First-principles data

With DFT-LDA, we obtain for orthorhombic Co<sub>5</sub>NiSi<sub>3</sub> (Amm2) (fixed Pt<sub>5</sub>NiSi<sub>3</sub> cell) a density of states within about 0.2 eV of the Fermi energy of 1.448 states/eV per atom, a spin polarization around the Fermi energy of -73.66 % and a largest atomic spin magnetic moment of 1.306 μ_B.

Calculations on cubic BaBiFeO<sub>6</sub>Sr (F-43m) with GGA-PBE (remark: not the ground state; doubtful) yield a density of states within about 0.2 eV of the Fermi energy of 0.040 states/eV per atom and a spin polarization around the Fermi energy of 34.12 %.

Calculations on orthorhombic AgAuSn<sub>8</sub> (C222) (fixed AuCuSn<sub>8</sub> cell) with optB88-vdW (remark: doubtful) yield a density of states within about 0.2 eV of the Fermi energy of 0.474 states/eV per atom.

With rSCAN, we obtain for cubic AuBr<sub>6</sub>Cs<sub>2</sub>In (Fm-3m) (P = 1.5 GPa) a density of states within about 0.2 eV of the Fermi energy of 0.122 states/eV per atom.

Calculations on a sheet of Bi<sub>2</sub>FeSe<sub>4</sub> (biaxial in-plane strain ε = +3%) with WC yield a density of states within about 0.2 eV of the Fermi energy of 0.553 states/eV per atom, a spin polarization around the Fermi energy of -93.40 % and a largest atomic spin magnetic moment of 3.291 μ_B.

With revPBE, we obtain for CoMn (R-3m) (+2.4% shear strain between [11-20] and [0001]) a density of states within about 0.2 eV of the Fermi energy of 1.536 states/eV per atom, a mean Fermi speed of 3.012 10⁵ m/s, a spin polarization around the Fermi energy of 5.81 %, a largest atomic spin magnetic moment of 0.625 μ_B, a strain energy of 3.024 meV per atom and a shear stress σ<sub>s</sub> of 3.110 GPa.

Calculations on rhombohedral Ge<sub>2</sub>TaTi (R-3m) with GGA-PBE yield a density of states within about 0.2 eV of the Fermi energy of 0.616 states/eV per atom, a mean Fermi speed of 3.983 10⁵ m/s, a Drude plasma energy ħω_p averaged over directions of 4.122 eV, an ω<sub>p</sub> (basal plane) of 4.245 eV, a ħω_p,c of 3.865 eV and a ⟨ρλ⟩ (orientational average) of 13.52 10⁻¹⁶ Ω m².

With r2SCAN meta-GGA, we obtain for AlBNP (R3m) a density of states within about 0.2 eV of the Fermi energy of 0.147 states/eV per atom.